Simulation summary

alpha-Al2O3 in R-3c, interstitial Al, charge 0, spin 1/2, about C3 symmetry, nucleus: O with 4 Al at 1.81 to 2.02 Å, 1.81 Å from the atom with the most spin, mean of 3 alike | DD-PBE0 on HSE06 geometries (remark: the state is in doubt) | isotropic ¹⁷O hyperfine coupling a -79.7 MHz | axial ¹⁷O hyperfine coupling b (A∥ = a + 2b) -8.01 MHz | net spin on the atom (in its Voronoi cell) 0.060 electrons
α-quartz SiO2 in P3221, N on O's site next to Sn on Si's site, charge 0, spin 1/2, about C1 symmetry, nucleus: O with 2 Si at 1.60 Å, 2.64 Å from the atom with the most spin | DD-PBE0 on HSE06 geometries | isotropic ¹⁷O hyperfine coupling a -3.37 MHz | axial ¹⁷O hyperfine coupling b (A∥ = a + 2b) -1.27 MHz | quadrupole coupling eQVzz/h of ¹⁷O -5.26 MHz | net spin on the atom (in its Voronoi cell) 0.005 electrons